Calculated properties

PBE+D3(BJ) run on InSe, two-dimensional structure, +3% biaxial strain in its plane finished: theoretical Eg = 1.17 eV
LAK run on AlCuY (P6̄2m) finished: electronic density of states near the Fermi level (within about 0.2 eV) = 0.463 states/eV per atom
PBE+D3 run on double perovskite BiCl₆Cs₂Cu, at 8 GPa finished: hole effective mass (harmonic mean over directions) = 0.364 m_0
DFT (PBE) run on AlGaIn₂N₄ (Cm) finished: shortest Al–X distance (X in the first shell) = 1.887 angstrom, longest Al–X distance (X = first-shell neighbor) = 1.986 angstrom
HSEsol run on SnSi2O6 (C2), +2.4% biaxial strain in the (010) plane, other dimensions held finished: theoretical smallest valence-to-conduction band gap at the same k-point = 5.113 eV
HSE06@PBE run on Al3InAs4 (P-43m) finished: theoretical smallest valence-to-conduction band gap at the same k-point = 2.074 eV
PET-OMat-S (machine-learned potential) run on LaO₃Y (Cm), +2% biaxial strain in the (001) plane finished: strain energy = 8.381 meV/atom, average in-plane normal stress (+ tensile, − compressive) = 4.222 GPa
PET-OMAD-S (machine-learned potential) run on HfNbSi₄Ti₂ (Pmmm) finished: G_Hill = 37.07 GPa, isotropic Young's modulus in the Voigt–Reuss–Hill (VRH) scheme = 102.1 GPa, Poisson's ratio (Hill) = 0.377, longitudinal sound speed in the polycrystalline material = 5.372 km s⁻¹, vt (polycrystal) = 2.386 km s⁻¹, Debye temperature derived from elastic moduli = 323.0 K
DFT (PBE) run on Ca₂O₆TiZr (Pmm2) finished: volume = 13.8 Å^3/atom
SevenNet-0 (machine-learned potential) run on KLiMn2O4 (Pmm2) (remark: without LO-TO splitting) finished: top zone-centre optical mode = 563 cm⁻¹
r2SCAN+D3(BJ) run on W4S5Se3 (Pm), +1% biaxial strain in the (001) plane finished: longest Se–X distance (X = first-shell neighbor) = 2.538 angstrom, ε⊥ (normal to the (001) plane) = -0.386 %
PBE+D3(BJ) run on Sn5O6 (P21/c), -1% uniaxial strain along [001] finished: longest Sn–X distance (X = first-shell neighbor) = 2.156 angstrom, mean strain normal to the load axis = 0.402 %
MS2 run on AlGa₂N₃ (Cm) (remark: doubtful: it includes the strain energy of another functional's geometry) finished: relative energy E_rel (reference: Imm2 ordering) = 3.802 meV/atom
DFT (PBEsol) run on Hf₂O₆SbTl (Amm2) finished: E_f = -2.58 eV per atom
PET-OMAD-S (machine-learned potential) run on TiZrSnSe6, sheet finished: average two-dimensional elastic modulus E2D = 46.91 N/m
DFT (PBEsol) run on AgNaO₆Rb₂Ti₂ (C2), +4.5% shear strain between [001] and [010] finished: strain energy = 2.245 meV/atom, shearing stress = 1.110 GPa